* low-density a-InGaZnO4 (ρ = 4.75 g/cm³), In atom (bonded to 5 O; 2.65 Å from the defect) at interstitial H (charge -1; as a hydroxyl; nearest metals Ga at 2.4 Å, Zn at 2.6 Å, In at 2.6 Å, Ga at 3.0 Å and Ga at 3.1 Å): LAK on r2SCAN geometries (remark: such values missed their lab check, which had only other elements; a learned potential made the glass; metals trap two of the electrons, and in HSE06 such forms are almost never as stable as charge +1; includes a lasting rearrangement of the glass) quadrupole coupling constant C_Q of ¹¹⁵In 216 MHz